Calculated properties

rev-vdW-DF2//r2SCAN+rVV10 gives the reaction Ru(tmm)(CO)3 → Ru(tmm)(CO)2* + CO (Ru(tmm)(CO)3 = tricarbonyl(trimethylenemethane)ruthenium) on (101) face of α-cristobalite (SiO2) bearing 4.9 silicon–hydrogen bonds per square nanometer (1.63 nm² supercell) (remark: r2SCAN+rVV10 missed its lab check on barriers; a higher saddle may lie on the way) an activation energy from the adsorbed state of 1.90 eV and a transition-state energy referenced to the reactants at infinite separation of 1.54 eV.

scalar-relativistic MP2 gives an isolated neutral B–I atom pair (lowest electronic state found, relative to the separated-atom limit) (remark: not checked against measurements; the basis may hold a barely bound electron too tightly) a pair interaction energy at an interatomic distance of 0.15 Å of 8754.4 eV.

GGA-PBEsol predicts that B interstitial migration in CuAu-I ordered In0.5Ga0.5As (an ordered alloy, path: the lowest for long-range travel within one plane, charge +1) (remark: not checked against measurements) has a lowest eigenvalue of the saddle-point elastic dipole tensor relative to the orientation-averaged ground state (positive for lattice expansion) of -5.3 eV, an intermediate principal component of the activation elastic dipole, saddle point minus orientation-averaged ground state (positive if it expands the crystal) of -0.7 eV and a ΔP_max, largest principal elastic dipole of the transition state after subtracting the orientation-averaged ground-state dipole (positive for dilatation of the crystal) of 6.3 eV.

r2SCAN+rVV10 gives polar orthorhombic HfO2 whose cation sites are 6.25% Y and 3.12% Si, with 1.56% of the O sites vacant to compensate (σ = 0, single SQS configuration, Hf29Y2SiO63) (remark: not checked against measurements) a lattice parameter a of 5.238 Å, a cell length b of 5.037 Å and a c lattice parameter of 5.067 Å.

PBEsol on HSE06 geometries gives a B-on-Si substitution in sinoite (disilicon dinitride oxide) (charge +1, spin 1, about C1 symmetry, nucleus: Si with 1 O at 1.60 Å and 3 N at 1.70 to 1.82 Å, 1.82 Å from the atom with the most spin) a net unpaired spin inside the atomic Voronoi polyhedron of -0.001 electrons.

B2GP-PLYP-D3(BJ)//ωB97X-D3(BJ) predicts that gaseous TiHF (name: fluorohydridotitanium) (remark: not checked against measurements; a ground state's spin is unsure) has an adiabatic electron affinity Eea of 0.56 eV and an anion vertical electron detachment energy (VEDE) of 0.58 eV.

r2SCAN+rVV10 gives an isolated slab with 8 metal-atom layers built from bulk P21/c Hf0.5Zr0.5O2 in the (111) orientation (alternating Hf and Zr planes, in-plane lattice parameters relaxed, as-cut areas used, clean surfaces) (remark: not checked against measurements) a lower principal in-plane strain from the bulk's lattice (positive if tensile) of -1.46 %, a higher principal in-plane strain from the bulk's lattice (positive if tensile) of 0.11 % and an energy gained by relaxing the in-plane lattice of 6.9 meV per cation.

r²SCAN predicts that F at the Σ13 symmetric tilt grain boundary of bcc Mo with boundary plane (431) and tilt axis [-111] (preferred segregation site, areal solute density 1/1.01 nm⁻²) has a shortest F-Mo distance from the solute of 2.14 Å, a Q_Bader(F solute) of -0.82 e and a Voronoi cell volume of the F solute of 12.7 Å^3.